Simulation summary

binary-encounter-Bethe (BEB) theory on G0W0 levels//ωB97X-D3(BJ) run on gaseous Rh(OAc), name: (acetato)rhodium (remark: not checked against measurements) finished: total EI cross section (10 eV) = 0.292 Å², total EI cross section (12 eV) = 1.24 Å², total EI cross section (15 eV) = 3.02 Å², total EI cross section (20 eV) = 6.24 Å², total EI cross section (30 eV) = 10.6 Å², total EI cross section (50 eV) = 14.4 Å²
binary-encounter-Bethe (BEB) theory on G0W0 levels//ωB97X-D3(BJ) run on gaseous FeO, name: iron monoxide (remark: not checked against measurements) finished: total EI cross section (10 eV) = 0.151 Å², total EI cross section (12 eV) = 0.646 Å², total EI cross section (15 eV) = 1.52 Å², total EI cross section (20 eV) = 2.75 Å², total EI cross section (30 eV) = 4.32 Å², total EI cross section (50 eV) = 5.74 Å²
binary-encounter-Bethe (BEB) theory on G0W0 levels//ωB97X-D3(BJ) run on gaseous GaMe2(SH), name: dimethyl(sulfanyl)gallium (remark: not checked against measurements) finished: total EI cross section (10 eV) = 0.0592 Å², total EI cross section (12 eV) = 0.870 Å², total EI cross section (15 eV) = 2.46 Å², total EI cross section (20 eV) = 5.82 Å², total EI cross section (30 eV) = 10.2 Å², total EI cross section (50 eV) = 13.4 Å²
binary-encounter-Bethe (BEB) theory on G0W0 levels//ωB97X-D3(BJ) run on gaseous LaCl3(PMe3), name: trichloro(trimethylphosphine)lanthanum (remark: not checked against measurements) finished: total EI cross section (10 eV) = 0.0155 Å², total EI cross section (12 eV) = 1.36 Å², total EI cross section (15 eV) = 5.56 Å², total EI cross section (20 eV) = 12.6 Å², total EI cross section (30 eV) = 21.9 Å², total EI cross section (50 eV) = 28.8 Å²